Task: estimate the r2SCAN+rVV10 result for Cd2AsBr in I-42d, tetragonal.
Answer: formation energy -0.44 eV/atom

Q: What does r2SCAN+rVV10 give for AlSb(111)A (F-43m) deposited on BaAl2O4(0001) (P6_322), coincidence cell 2?
A: The work of separation is 1.51 J/m², the shortest distance across is 1.80 Å and the interface dipole is 3.21 eV.